Simulation summary

Q: What does optB86b-vdW give for a (1 1 1)-oriented cubic Cr1 V1 surface (space group Fd$\bar{3}$m) (16.6 Å thick film) (remark: doubtful: it includes the strain energy of another functional's geometry)?
A: The surface energy is 3.5 J/m².

Task: estimate the r2SCAN result for the (10-10) surface of ZrRhAs (space group P-62m) (22.9 Å film) (remark: doubtful: the cell's symmetry or starting geometry may have kept it from a lower structure).
Answer: surface energy 2.0 J/m²